Computed values

[PET-OMAD-S+D3(BJ) (machine-learned potential)] WSSe in #164, Br substituting for Se, 1 in 8: substitution energy = 0.8 eV
[MACE-MPA-0 (machine-learned potential)] yttrium orthoniobate (001) in #13, 8.0 Å film: surface energy = 0.8 J/m2